DFT results

At the r²SCAN level, the (103) surface of MnCoAl in P4mm shows a γ_surf of 2.1 J/m².

According to r²SCAN+rVV10, the (21-30) surface of TaMnFe3Ge in P63mc has a γ_surf of 2.6 J/m².

At the r²SCAN+rVV10 level, the (100) surface of CsBi in P212121 shows a γ_surf of 0.2 J/m².

At the r²SCAN level, the (331) surface of Sc2PtAl in Fm-3m shows a γ_surf of 1.2 J/m².